First-principles data

r2SCAN+D3(BJ)-ATM predicts that a (100) slab of La4OSn2 (I4/mmm) (film thickness 4.8 Å) has a surface formation energy of 0.90 J/m2.